HSE06 on r2SCAN geometries predicts that an In atom (bonded to 6 O; 3.20 Å from the defect) at interstitial H (charge -1; as a hydroxyl; nearest metals In at 2.5 Å, Zn at 2.6 Å, Ga at 2.6 Å, In at 2.6 Å and In at 3.0 Å) in a-InGaZnO (In:Ga:Zn = 2:1:1) (remark: such values missed their lab check, which had only other elements; a learned potential made the glass; it may ionize in a larger cell; metals trap two of the electrons, and in HSE06 such forms are almost never as stable as charge +1; includes a lasting rearrangement of the glass) has a ¹¹⁵In NMR quadrupolar coupling parameter C_Q of -152 MHz.